Calculated properties

Hf2Sb2H (C2/m) | DFT-r2SCAN | bulk modulus K 107 GPa
CoAl2 (Fm-3m) | DFT-r2SCAN | bulk modulus K 127 GPa